First-principles data

According to r²SCAN+rVV10, C$_{14}$H$_{10}$O$_4$ [P2/c, no. 13] has an effective mass of holes in the b direction of 0.80 m_e.

At the r²SCAN+rVV10 level, SrZrBi2 [R-3m] shows an incompressibility of 52 GPa.